First-principles data

formula & symmetry & case & method & remark & result \\
\hline
Cd4S3Se & R-3m & - & DFT-PBE & - & D(E) averaged from about 0.4 eV below to about 0.4 eV above E$_{F}$ 0.089 states/eV per atom \\
Mo1 Se12 Ti3 W2 & No. 189 & - & GFN1-xTB (tight binding) & - & D(E) averaged from about 0.4 eV below to about 0.4 eV above E$_{F}$ 0.540 states/eV per atom; highest Gamma-point phonon wavenumber of the calculated cell 290.1 cm-1; E$_{mix}$ (ref. TiMoSe$_{4}$ and TiWSe$_{4}$, both P$\bar{6}$m2) 1.437 meV atom⁻¹ \\
face-centered cubic Pt & - & neutral hydrogen interstitial, 27-site supercell & DFT-r2SCAN & - & D(E) averaged from about 0.4 eV below to about 0.4 eV above E$_{F}$ 1.414 states/eV per atom \\
face-centered cubic Ir & - & - & DFT-PBEsol & - & D(E) averaged from about 0.4 eV below to about 0.4 eV above E$_{F}$ 0.864 states/eV per atom \\
CoCuInSb & Pmn21 & As substituting for Sb, 25% As & DFT (LDA) & - & D(E) averaged from about 0.4 eV below to about 0.4 eV above E$_{F}$ 0.636 states/eV per atom \\
Cu1 P1 Sr1 & No. 194 & sulfur-for-phosphorus substitution, 1 of 8 replaced & revPBE & doubtful & D(E) averaged from about 0.4 eV below to about 0.4 eV above E$_{F}$ 0.216 states/eV per atom \\
C1 Hf4 N1 & No. 65 & vanadium-for-hafnium substitution (next to 1 C and 2 N), doped with 25% vanadium & BLYP & - & D(E) averaged from about 0.4 eV below to about 0.4 eV above E$_{F}$ 0.580 states/eV per atom \\
N2 Ta1 W1 & No. 174 & - & DFT-PBE & doubtful: the average over energy may be far from the value at the Fermi level itself, and can even change the other way & D(E) averaged from about 0.4 eV below to about 0.4 eV above E$_{F}$ 0.448 states/eV per atom \\